NH<sub>4</sub>At (No. 215), (110) face, 6.2 Å thick film by HISS -> computed smallest direct gap 3.698 eV